3C-silicon carbide, (B_Si + C_Si) complex, 3C polytype, charge 0, spin 1/2, about Cs symmetry, nucleus: C with 4 C at 1.57 to 1.68 Å, part of the defect, 1.57 Å from the atom with the most spin / r2SCAN on HSE06 geometries (remark: in a test radical the isotropic part was over 25% off the all-electron value) / carbon-13 contact hyperfine coupling: -21.5 MHz / ¹³C anisotropic hyperfine parameter b (A∥ = a + 2b): 0.66 MHz
cubic carbon (C) (Fd-3m), Ag_C, charge +2, spin 1/2, about C3v symmetry, nucleus: C with 4 C at 1.49 to 1.56 Å and 1 Ag at 2.53 Å, 1.49 Å from the atom with the most spin, mean of 3 alike / DD-PBE0 on HSE06 geometries / carbon-13 contact hyperfine coupling: -18.8 MHz / ¹³C anisotropic hyperfine parameter b (A∥ = a + 2b): 1.72 MHz / N↑ − N↓ in the atom's Voronoi cell: 0.005 electrons